Calculated properties

According to r²SCAN with HSE06 band edges, a $\mathrm{Gd_{Pb}}$ center in triclinic Pb$_{4}$Zr$_{3}$TiO$_{12}$ (P1, triclinic) (1a site (0, 0, 0), most favorable growth conditions for the defect) (remark: further charges may be stable) has a formation energy with the Fermi level at midgap of 0.35 eV.
At the r²SCAN+SOC level, electron carriers in monoclinic MgP$_{4}$O$_{11}$ (P2$_{1}$/c, monoclinic) shows a thermopower at 900 K for a doping level of 1e+18 cm⁻³ of -561 μV/K, a thermopower at 900 K for a doping level of 1e+19 cm⁻³ of -364 μV/K and a thermopower at 900 K for a doping level of 1e+20 cm⁻³ of -176 μV/K.
At the r²SCAN+rVV10 level, monoclinic C$_{16}$H$_{16}$Se$_{4}$ (P2$_{1}$/c, monoclinic) shows an average Bader charge of C of -0.13 e and an average Bader charge of H of 0.02 e.
At the r²SCAN+SOC level, ZrMn2GeC (Cmcm) shows a m$_{L}$(Mn) with spins along the a direction of 0.014 Bohr magnetons and a manganese orbital moment m$_{orb}$ for S ∥ c of 0.011 Bohr magnetons.